1. Zn3Sn2P4Te (space group F222, no. 22): r²SCAN+rVV10 volume 23 Å³ per atom
2. Na6CaLaTe2 (space group P4/nmm, no. 129): r²SCAN, from the Fermi surface mean plasma frequency 2.68 eV